DFT results

rhombohedral Ni<sub>5</sub>O<sub>8</sub> (R-3m); r2SCAN+U+rVV10; net moment: 0.00 μB per atom
RhIrPt (P-3m1), reaction: uptake_O2; the RPA on a reaction (on r2SCAN's orbitals, with some energies from r2SCAN) (remark: from its rivals); energy given off on taking up O2 by the RPA: 2.40 eV per molecule
monoclinic NaTh<sub>2</sub>(AsO<sub>4</sub>)<sub>3</sub> (Cc), neutral vacancy on the O sublattice (V<sub>O</sub>); r2SCAN; change of the net moment by a vacancy: 0.00 μB
monoclinic TlPbY<sub>15</sub>Ni<sub>15</sub>O<sub>56</sub> (C2/m); r2SCAN+U; energy above competing phases: 69 meV/atom